First-principles data

When Sr3NbFe2S9 (P-3m1) is calculated with HSE06, the average DOS within approximately ±0.4 eV of the Fermi level is 0.252 states/eV per atom, the spin polarization near E_F is -11.96 % and the highest spin moment of any atom is 3.638 μ_B.
When tetragonal Pd4NiAuIn6 (I4/mmm, no. 139) is calculated with HSEsol, the average DOS within approximately ±0.4 eV of the Fermi level is 0.224 states/eV per atom.